Computed values

When an ordered monolayer of the sulfonic acid C10H5F17O3S (R-SO3H → RSO3* + H*, R = 1H,1H,2H,2H-perfluorodecyl, H* on a surface anion) on uncoated Cu2O(111) substrate is calculated with rev-vdW-DF2 (remark: this kind of calculation missed its lab check; a non-stoichiometric surface may be more stable; at one density or more, includes a rearrangement of the surface), the packing density with the lowest energy per molecule among 1.61, 2.15 and 3.23 is 3.23 molecules/nm².

When an ordered monolayer of the carboxylic acid C5H10O2 (R-COOH → RCOO* + H*, R = butyl, H* on a surface anion) on pristine (101) face of TiO2 in the anatase structure is calculated with optB88-vdW on rev-vdW-DF2 geometries (remark: this kind of calculation missed its lab check; at one density or more, protons moved, so the layer isn't quite the equation's product), the packing density with the lowest energy per molecule among 2.58, 3.45 and 5.17 is 2.58 molecules/nm².

We ran optB88-vdW on rev-vdW-DF2 geometries on an ordered monolayer of the thiol C10H5F17S (R-SH → RS* + ½ H2, R = 1H,1H,2H,2H-perfluorodecyl) on clean Cu(111) (remark: this kind of calculation missed its lab check; without the metal adatoms that real thiolates bind) and found that its packing density with the lowest energy per molecule among 2.6, 3.04 and 3.64 is 3.04 molecules/nm².

When an ordered monolayer of the thiol C6H6S (R-SH → RS* + ½ H2, R = phenyl) on clean Ru(0001) is calculated with rev-vdW-DF2 (remark: this kind of calculation missed its lab check), the packing density with the lowest energy per molecule among 3.17, 3.97 and 4.54 is 3.17 molecules/nm².

When an ordered monolayer of the silanetriol C2H8O3Si (O-H* + R-Si(OH)3 → O-Si(OH)2R* + H2O, R = ethyl) on (0001) face of α-quartz (SiO2) carrying 9.7 geminal silanol groups per square nanometre is calculated with BEEF-vdW on rev-vdW-DF2 geometries (remark: this kind of calculation missed its lab check; the silanes aren't cross-linked), the most favorable packing density by energy per molecule (3.25 or 4.87) is 3.25 molecules/nm².

We ran rev-vdW-DF2 on an ordered monolayer of the carboxylic acid C9H18O2 (R-COOH → RCOO* + ½ H2, R = octyl) on bare Mo(110) (remark: this kind of calculation missed its lab check; at one density or more, a carboxylate has bent over, and binds through its carbon too) and found that its packing density with the lowest energy per molecule among 3.58, 4.09 and 4.77 is 3.58 molecules/nm².

When an ordered monolayer of the carboxylic acid C12H24O3 (R-COOH → RCOO* + H*, R = 11-hydroxyundecyl, H* on a surface anion) on clean monoclinic HfO2(-111) is calculated with BEEF-vdW on rev-vdW-DF2 geometries (remark: this kind of calculation missed its lab check), the most favorable packing density by energy per molecule (2.29 or 4.58) is 2.29 molecules/nm².

We ran optB88-vdW on rev-vdW-DF2 geometries on an ordered monolayer of the carboxylic acid C19H38O2 (R-COOH → RCOO* + H*, R = octadecyl, H* on a surface anion) on clean monoclinic WO3(001) (remark: this kind of calculation missed its lab check; at one density or more, protons moved, so the layer isn't quite the equation's product) and found that its most favorable packing density by energy per molecule (1.84 or 3.69) is 3.69 molecules/nm².